r2SCAN+U predicts that monoclinic CoVO4 (Cc, no. 9) has a computed height of the onset of absorption above the band gap of 0.18 eV, a birefringence at 589 nm of 0.795 and a refractive index at 589 nm of 3.89.